First-principles data

1. gas-phase reaction ZrCl3(OiPr) → ZrCl3 + OiPr: ωB97M-V//PBE0-D3(BJ) (remark: not checked against measurements) bond dissociation enthalpy at 298 K 491.3 kJ/mol, Gibbs energy of reaction at 298 K and 1 bar 443 kJ/mol, Gibbs energy of reaction at 500 K and 1 bar 408 kJ/mol, Gibbs energy of reaction at 700 K and 1 bar 373 kJ/mol
2. gas-phase reaction SiCl(OiPr)3 → SiCl(OiPr)2 + OiPr: r2SCAN-D4//PBE0-D3(BJ) (remark: not checked against measurements) bond dissociation enthalpy at 298 K 485.8 kJ/mol
3. gas-phase reaction SiFCl3 → SiCl3 + F: ωB97M(2)//PBE0-D3(BJ) bond dissociation enthalpy at 298 K 642.0 kJ/mol
4. gas-phase reaction BMe(OMe)2 → B(OMe)2 + Me: CCSD(T)//PBE0-D3(BJ) (remark: not checked against measurements) bond dissociation enthalpy at 298 K 440.8 kJ/mol
5. gas-phase reaction GaEt3(NMe3) → GaEt3 + NMe3: CCSD(T)//PBE0-D3(BJ) bond dissociation enthalpy at 298 K 90.7 kJ/mol
6. the gas-phase reaction SiMe2Cl2 → SiMeCl2 + Me: ωB97M(2)//PBE0-D3(BJ) bond dissociation enthalpy at 298 K 398.4 kJ/mol
7. gas-phase reaction GaBr3(NHMe2) → GaBr3 + HNMe2: PBE0-D3(BJ) (remark: this method missed its lab check) bond dissociation enthalpy at 298 K 146.4 kJ/mol, reaction entropy at 298 K and 1 bar 167 J/(mol K)
8. gas-phase reaction VO(OMe)3 → VO(OMe)2 + OMe: ωB97M-V//PBE0-D3(BJ) (remark: not checked against measurements; unsure, as CCSD(T) disagrees) bond dissociation enthalpy at 298 K 330.9 kJ/mol, Gibbs energy of reaction at 298 K and 1 bar 276 kJ/mol, Gibbs energy of reaction at 500 K and 1 bar 238 kJ/mol, Gibbs energy of reaction at 700 K and 1 bar 200 kJ/mol
9. gas-phase reaction LaCl2(NCO) → LaCl2 + NCO: ωB97M-V//PBE0-D3(BJ) (remark: not checked against measurements) bond dissociation enthalpy at 298 K 515.4 kJ/mol, Gibbs energy of reaction at 298 K and 1 bar 472 kJ/mol, Gibbs energy of reaction at 500 K and 1 bar 440 kJ/mol, Gibbs energy of reaction at 700 K and 1 bar 407 kJ/mol
10. gas-phase reaction CuCl(CNMe) → CuCl + CNMe, CNMe: methyl isocyanide: r2SCAN-D4//PBE0-D3(BJ) (remark: this method missed its lab check) bond dissociation enthalpy at 298 K 257.7 kJ/mol
11. gas-phase reaction Si(NMe2) → Si + NMe2: PBE0-D3(BJ) (remark: not checked against measurements) bond dissociation enthalpy at 298 K 378.8 kJ/mol, reaction entropy at 298 K and 1 bar 145 J/(mol K)
12. gas-phase reaction BMe(OH)2 → B(OH)2 + Me: r2SCAN-D4//PBE0-D3(BJ) (remark: not checked against measurements) bond dissociation enthalpy at 298 K 407.8 kJ/mol